Calculated properties

## SrPb3Se4 in I4/mmm
r²SCAN+rVV10 results
E_form: -1.1 eV/atom

## TiIr4Al5 in P4/mmm
r2SCAN results
E_form: -0.9 eV/atom

## ErCu4Al8 in I4/mmm
r2SCAN results
E_form: -0.3 eV/atom

## YPd6Sn4 in P-6m2
r2SCAN results
E_form: -0.6 eV/atom

## C8H12O2S in P21
r²SCAN+rVV10 results
E_form: -0.2 eV/atom

## KPF6 in R-3
r2SCAN results
E_form: -3.0 eV/atom
experiment: KPF6 (phase not stated): formation enthalpy = -3.0453 eV/atom

## V6Cr5Ru in Immm
r2SCAN results
E_form: -0.1 eV/atom

## Ca5Pd4Zn in P4/mmm
r2SCAN results
E_form: -0.6 eV/atom

## Pd3Si in C2/m
r2SCAN results
E_form: -0.5 eV/atom
experiment: Pd3Si (Pnma): formation enthalpy = -253 kJ/mol (298 K)

## Ca3Ga4Ge2 in P-62m
r2SCAN results
E_form: -0.5 eV/atom

## Ti4GaSnC2 in P-6m2
r2SCAN results
E_form: -0.8 eV/atom

## Cs2HgOH in P21/m
r²SCAN+rVV10 results
E_form: -0.9 eV/atom

## TlAcCl in R-3m
r²SCAN+rVV10 results
E_form: -1.6 eV/atom

## Sc3MgN in P2/m
r2SCAN results
E_form: -0.8 eV/atom

## CaScSb in I4/mmm
r²SCAN+rVV10 results
E_form: -1.0 eV/atom

## Y3Rh2In3 in P-62m
r2SCAN results
E_form: -0.8 eV/atom